Calculations on GdF3 in Pnma with r2SCAN meta-GGA yield an E_f of -4.4 eV per atom. When it is measured, the formation enthalpy is -404 kcal/mol, or -4.38 eV/atom (298 K).